Q: What does rVV10 give for a free-standing 2D crystal of SbTeCl in P3m1 (3 layers)?
A: The theoretical bandgap energy is 0.0 eV.

Q: What does r2SCAN+D3(BJ) give for a free-standing 2D crystal of ordered InTe0.5S0.5 in R3m (2 layers)?
A: The theoretical Eg (direct) is 0.904 eV.